## Al3 As2 Sb1 (Imm2, orthorhombic)
r²SCAN+D4 results
remark: doubtful
hole mass (harmonic mean over directions): 0.254 m_e